DFT results

crystal & space group & theory & remark & enthalpy of mixing ΔH$_{mix}$ from the Pm-3n end members Nb$_3$Al and Nb$_3$In [meV per atom] \\
\hline
Nb6AlIn & Pm-3 & LDA & doubtful: it includes the strain energy of another functional's geometry & -3.891 \\